| Formula | Space group | Case | Functional | Result |
|---|---|---|---|---|
| C36 Laves phase HfZn₂ | - | - | r2SCAN meta-GGA | F_vib including zero-point energy at 50 K 26 meV/atom; F_vib including zero-point energy at 100 K 21 meV/atom; F_vib including zero-point energy at 200 K 0.0 meV/atom; F_vib including zero-point energy at 298 K -33 meV/atom; F_vib including zero-point energy at 600 K -177 meV/atom; F_vib including zero-point energy at 1000 K -428 meV/atom |
| Ni3S4 | Fd-3m | - | r2SCAN meta-GGA | F_vib including zero-point energy at 50 K 47 meV/atom; F_vib including zero-point energy at 100 K 46 meV/atom; F_vib including zero-point energy at 200 K 35 meV/atom; F_vib including zero-point energy at 298 K 15 meV/atom; F_vib including zero-point energy at 600 K -86 meV/atom; F_vib including zero-point energy at 1000 K -278 meV/atom |
| trigonal La₂O₂Se (lanthanum oxyselenide) | P-3m1 | evaluated at temperature T = 300 K | r2SCAN meta-GGA | κ_lat 9.9 W/m-K; monoisotopic lattice thermal conductivity 10 W/m-K; lattice thermal conductivity at a grain size of 100 nm 6.1 W/m-K; lattice thermal diffusivity 5.5 mm²/s; volumetric heat capacity at constant volume 1.79 MJ/(m³ K); specific-heat-weighted anharmonic phonon linewidth in percent of frequency 1.7 |
| rhombohedral nickel scandium titanium oxide NiSc₂TiO₆ | R3 | - | r2SCAN+U and HSE06 | frequency ω of the strongest infrared-active mode 422 cm⁻¹; integrated molar absorption coefficient of the strongest IR band 2520 km/mol; sum of IR intensities 11977 km/mol; largest ω_LO among the polar modes 763 cm⁻¹ |